Calculated properties

[r2SCAN] Al3Os2 (I4/mmm, #139), unsupported 1.1-nm-thick nanosheet with (110) faces, made, 5 atomic layers (remark: not checked against measurements): excess energy over the bulk crystal (0 K) = 0.366 eV/atom, excess energy per nominal surface area (0 K) = 2.36 J/m²
[LAK on r2SCAN geometries] amorphous In-Zn oxide (In:Zn = 2:1), O atom (bonded to 4 In at 2.08 to 2.25 Å), defect-free, quenched sample 8 (remark: such values missed their lab check; a learned potential made the glass): quadrupole coupling C_Q of ¹⁷O = -1.72 MHz
[PBEsol on HSE06 geometries] SiO2 on the polar faces of GaN, O vacancy (charge 0; 0.7 Å into the amorphous SiO2 from the interface at the Ga face (0001) of GaN; nearest its centre are Si at 1.7 Å, Ga at 1.8 Å and O at 2.3 Å) in a stack (remark: atoms' shifts narrowly missed their lab check; one small model of the interface): initial-state Si 2p binding-energy shift caused by the defect (one atom 1.7 Å from the defect's centre) = -0.14 eV, initial-state Ga 2p binding-energy shift caused by the defect (one atom 1.8 Å from the defect's centre) = -0.50 eV, initial-state O 1s binding-energy shift caused by the defect (one atom 2.3 Å from the defect's centre) = 0.13 eV, initial-state N 1s binding-energy shift caused by the defect (one atom 2.4 Å from the defect's centre) = 0.32 eV, initial-state Ga 2p binding-energy shift caused by the defect (one atom 2.5 Å from the defect's centre) = 0.34 eV, initial-state O 1s binding-energy shift caused by the defect (one atom 2.7 Å from the defect's centre) = 0.05 eV
[r2SCAN on r2SCAN+rVV10 geometries] hydroxylated anatase TiO2(001), with 4.7 terminal OH per nm², surface O atom (bonded to Ti, and to Zr of the adsorbate; level with the adsorbate-free surface's top heavy atom) beside reacted Zr(NMe2)4 (turned into C8H26N4Zr (with H2 from the slab, on O)), coverage 0.78 per nm² (remark: the real surface's full reconstruction is left out; other products may be lower): Bader charge of O (ground state) = -1.14 e, Bader charge of O (with the core hole, counting its charge) = -0.72 e